DFT results

compound & space group & case & theory & remark & result \\
\hline
hydroxylated anatase TiO2(001), OH_t density = 4.7 nm⁻² (t = terminal) & - & reaction O-H* + (O)2TiCl2* → (O)3TiCl* + HCl (later ligand exchange; following O-H* + TiCl4 → O-TiCl3* + HCl and then O-H* + O-TiCl3* → (O)2TiCl2* + HCl; the grafted Ti is bonded to two O of the surface), 1.28 nm² surface cell & transition-state theory on ωB97M-V//r2SCAN+rVV10 & r2SCAN+rVV10 missed its lab check on barriers; may be largely strain & log10 of the rate coefficient for crossing the barrier, in s⁻¹, at 100 °C -5.1; log10 of the rate coefficient for crossing the barrier, in s⁻¹, at 200 °C -1.7; log10 of the rate coefficient for crossing the barrier, in s⁻¹, at 300 °C 0.6; log10 of the rate coefficient for crossing the barrier, in s⁻¹, at 400 °C 2.2 \\
dissociative attachment process e + IrF2(NH2) → F⁻ + IrF(NH2) in the gas phase & - & - & B2GP-PLYP-D3(BJ)//ωB97X-D3(BJ) & not checked against measurements; a ground state's spin is unsure; spin-contaminated & thermodynamic energy threshold E_thr at 0 K 0.49 eV \\
dissociative attachment process e + SbOBr → Br⁻ + SbO in the gas phase & - & - & ωB97M-V//ωB97X-D3(BJ) & not checked against measurements & thermodynamic energy threshold E_thr at 0 K -0.47 eV \\
α-quartz SiO2 & P3221 & Hf on Si's site next to a vacancy of O, charge -1, spin 1/2, about C1 symmetry, nucleus: O with 1 Si at 1.58 Å and 1 Hf at 1.97 Å, 1.97 Å from the atom with the most spin & PBEsol on HSE06 geometries & a lower, rearranged state exists & a_iso(¹⁷O) 1.16 MHz; b(¹⁷O) in A∥ = a + 2b -4.20 MHz; oxygen-17 quadrupole coupling constant (QCC) -2.26 MHz; ∫(ρ↑ − ρ↓) dV over the atom's Voronoi cell 0.048 electrons \\
amorphous Si4O5N2 & - & reaction Si-O + NH3 → Si-NH2 + H-O of one molecule with one Si-O bond, at one 1.62 Å bond picked as typical, with the attacked Si bonded to 3 O and 1 N, and the leaving O to 2 Si at an angle of 124° to the bond, in the product & r2SCAN+rVV10 & a learned potential made the glass; other bonds change too; the attacked bond doesn't fully break & Si–O distance for the scissile bond (attacked to departing atom) 1.93 angstrom; Si(attacked)–N(molecule) distance 1.81 angstrom; internuclear distance r from the transferred H to the N of the attacking molecule 3.14 angstrom; distance between the leaving-group oxygen and the transferring hydrogen 0.97 angstrom \\
gas-phase EI fragmentation ZrCl4 + e⁻ → [ZrCl3]⁺ + Cl + 2e⁻ & - & - & ωB97M-V//ωB97X-D3(BJ) & not checked against measurements & thermodynamic energy threshold E_thr at 0 K 12.74 eV \\
reaction Ru(EtCp)(dmpd)* + H* → Ru(EtCp)* + Hdmpd* on Ru(0001) & - & Hdmpd: 2,4-dimethyl-1,3-pentadiene, dmpd: 2,4-dimethylpentadienyl & harmonic transition-state theory on optB88-vdW//rev-vdW-DF2 & the same calculation in rev-vdW-DF2 missed its lab check on barriers; the path may rise further; only an estimate, as no saddle converged & log10(k_rev/s⁻¹) at 300 °C, per site at unit coverages -15.9 \\
amorphous ternary oxide containing indium and zinc in a mole ratio of 1 to 3 & - & O atom (bonded to 2 In and 2 Zn; 3.89 Å from the defect) at interstitial H (charge +1; as a hydroxyl; nearest metals Zn at 2.3 Å, Zn at 2.4 Å, Zn at 2.5 Å, Zn at 2.6 Å and Zn at 2.7 Å) & DFT (r2SCAN) & such values missed their lab check; a learned potential made the glass & electric quadrupole coupling constant C_Q of the O-17 nucleus 2.47 MHz; quadrupole asymmetry parameter η 0.67 \\
gas-phase EI fragmentation pathway TeO2F2 + e⁻ → TeOF2 + O⁺ + 2e⁻ & - & - & B2GP-PLYP-D3(BJ)//ωB97X-D3(BJ) & not checked against measurements & thermodynamic energy threshold E_thr at 0 K 15.41 eV \\
Y + Pt system (two neutral atoms in free space) & - & lowest electronic state identified & scalar-relativistic r2SCAN & - & energy of the second-lowest electron configuration found relative to the lowest at r = 0.8 Å 0.01 eV; energy of the second-lowest electron configuration found relative to the lowest at r = 0.9 Å 0.50 eV; energy of the second-lowest electron configuration found relative to the lowest at r = 1 Å 0.50 eV; energy of the second-lowest electron configuration found relative to the lowest at r = 1.1 Å 0.46 eV; energy of the second-lowest electron configuration found relative to the lowest at r = 1.2 Å 0.33 eV; energy of the second-lowest electron configuration found relative to the lowest at r = 1.3 Å 0.14 eV \\
wurtzite GaN & P63mc & B on Ga's site next to B on Ga's site, charge +1, spin 1/2, about C1 symmetry, nucleus: Ga with 4 N at 1.93 to 2.00 Å, 2.0 Å from the atom with the most spin & hybrid DFT (HSE06) & - & ⁶⁹Ga quadrupole coupling constant 19.0 MHz; η 0.41; ∫(ρ↑ − ρ↓) dV over the atom's Voronoi cell -0.006 electrons; PAW-sphere s spin population of the atom -0.005 electrons; l = 1 component of the spin population in the atom's PAW sphere -0.011 electrons; d-orbital spin population in the atom's PAW sphere 0.007 electrons \\
bare tungsten(110) & - & reaction HfI4 → HfI3* + I* at a full inhibitor layer of acetylacetone (enol) (bound by Hacac → C5H7O2* + ½ H2; 2.7 per nm²), 1.48 nm² supercell, gas pressure 10 Pa & transition-state theory on optB88-vdW//r2SCAN+rVV10 & not checked against measurements; from a constrained structure, not a true saddle; the product can fall back, so it assumes a further step that takes 1 s; with estimated vibrations & log10 of the site-normalised net rate (s⁻¹) at 150 °C, parallel reactions not considered -21.9; log10 of the site-normalised net rate (s⁻¹) at 250 °C, parallel reactions not considered -20.5; log10 of the site-normalised net rate (s⁻¹) at 350 °C, parallel reactions not considered -19.5 \\